Calculated properties

- Y4In5Se3 (C2/m): PBEsol (remark: doubtful: the cell and its end members may not have kept one structure) mixing energy relative to In3Se and Y3Se in the R-3m structure -447.3 meV per atom